Computed values

| compound | symmetry | case | theory | remark | ionization potential (IP) [eV] |
|---|---|---|---|---|---|
| CsSnSbBr6 | P312 | (11-20) surface, 11.2 Å film | DFT (r2SCAN) | - | 6.48 |
| Ga6Te4SeS | - | neutral Te vacancy (site 4 of 4) in a sheet, 60-atom cell | r2SCAN+D4 | doubtful | 5.60 |
| ZnWO4(001) surface | P21/c, monoclinic | 5.1 Å thick | DFT (r2SCAN) | - | 7.49 |
| Cd4HgS3Te2(010) surface | Cm, monoclinic | 4.3 Å thick | SCAN+rVV10 | - | 5.82 |
| NaLiZnO2(100) surface | C2/m, monoclinic | 21.1 Å thick | r2SCAN+D3(BJ) | - | 4.13 |
| Bi2O2BrI | - | ultrathin sheet | r2SCAN+D4 | doubtful | 6.72 |
| SrThBr6 | Pmma | sheet, 1 layer | r2SCAN+D3(BJ) | - | 6.96 |
| Rb2HfCl6 | R-3 | (0001) surface, 11.6 Å film | hybrid DFT (HSE06) | - | 7.85 |
| Ba2TlPCl2(11-20) surface | P-6m2, hexagonal | 4.4 Å thick | DFT (LDA) | - | 3.21 |
| IrBiSe(100) surface | P21/c, monoclinic | 12.7 Å thick | DFT (LDA) | - | 4.53 |
| Cd2SnSiAs4 | I-4 | (100) surface, 6.0 Å film | hybrid DFT (HSE06) | - | 4.90 |
| Zn2GaNO2 | Cmc21 | (100) surface, 14.4 Å film | hybrid DFT (HSE06) | - | 6.28 |